## monoclinic Al(HPO₄)(H₂PO₄)·H₂O (P2₁/c)
r²SCAN + SOC results
Eg (r2SCAN+SOC): 6.51 eV

## orthorhombic SrLaZn₄ (Pmmm)
r2SCAN meta-GGA results
number of electrons in occupied 5d states per La atom: 2.8
centre of gravity of the occupied La 5d states with respect to the Fermi energy: -1.70 eV
number of electrons in occupied 4f states per La atom: 0.2
centre of gravity of the occupied La 4f states with respect to the Fermi energy: -1.08 eV
number of electrons in occupied 3d states per Zn atom: 10
centre of gravity of the occupied Zn 3d states with respect to the Fermi energy: -7.30 eV

## triclinic Ag₆SeSCl₂ (P1)
r2SCAN meta-GGA results
conduction-band effective mass at 15° from the c axis: 0.23 m0
conduction-band effective mass 14° off the ac-plane normal: 0.26 m0
effective mass of electrons at an angle of 15° to the normal of the (100) plane: 0.31 m0

## cubic RbKTe (F4̄3m)
r²SCAN+rVV10 results
nearest-neighbour bond length d(K–Te): 3.60 Å
nearest-neighbour bond length d(Rb–Te): 3.60 Å